Crystal & Symmetry & Case & Method & Lowest ω$_{opt}$(Γ) (< 0 if imaginary) [cm^-1] \\
\hline
delta-AuSn & P63/mmc & - & HSE06 & 52.23 \\
monoclinic Be$_{2}$Hg$_{4}$TeSe$_{5}$ & Cm & -3% isotropic strain within the (001) plane & r2SCAN & 24.14 \\
tetragonal SrHfNiAs$_{2}$ & I$\bar{4}$m2 & - & r2SCAN & 77.07 \\
cubic NbCo$_{2}$Cu & Fm$\bar{3}$m & -0.75% isotropic strain within the (001) plane & HSE06 & 208.3 \\